Computed values

Crystal	Case	Method	Ga-N distance (bond to the leaving group) [Å]	Magnitude of the imaginary frequency [cm-1]	Ga-F distance (forming bond) [Å]	Angle between the forming bond and the bond to the leaving group [degrees]
second TS in the Ga-N bond-breaking reaction of the GaN model cluster GaF2(H2O)-NHGa(OH)2(H2O) with HF2⁻(aq)	3 further explicit waters, etchant at 1 mol/L, a path on which the metal first binds the new group; at this point: Ga-F forms	B3LYP-D4/C-PCM	1.927	98	2.919	65